{"compound": "Cu2BaSi2", "space_group": "Cmcm", "method": "r²SCAN", "field gradient Vzz (Ba) [×10²¹ V/m²]": 6.66, "field gradient's asymmetry (Ba)": 0.70, "quadrupole coupling size (Ba) [MHz]": 38.0, "highest NQR line (Ba) [MHz]": 20.5, "field gradient Vzz (Cu) [×10²¹ V/m²]": -2.92, "field gradient's asymmetry (Cu)": 0.31}
{"compound": "Bi2SnPd7P2", "space_group": "I4/mmm", "method": "r²SCAN", "field gradient Vzz (P) [×10²¹ V/m²]": -3.82, "field gradient's asymmetry (P)": 0.00}
{"compound": "TlRb2Sb", "space_group": "P21/m", "method": "r2SCAN+rVV10", "field gradient Vzz (Tl) [×10²¹ V/m²]": 67.1, "field gradient's asymmetry (Tl)": 0.24, "field gradient Vzz (Sb) [×10²¹ V/m²]": 8.48, "field gradient's asymmetry (Sb)": 0.32, "quadrupole coupling size (Sb) [MHz]": 111, "highest NQR line (Sb) [MHz]": 32.7}
{"compound": "SnV4Nb", "space_group": "F-43m", "method": "r²SCAN", "field gradient Vzz (Nb) [×10²¹ V/m²]": 0.00, "field gradient Vzz (V) [×10²¹ V/m²]": -3.15, "field gradient's asymmetry (V)": 0.00, "quadrupole coupling size (V) [MHz]": 3.96, "highest NQR line (V) [MHz]": 0.848, "field gradient Vzz (Sn) [×10²¹ V/m²]": 0.00}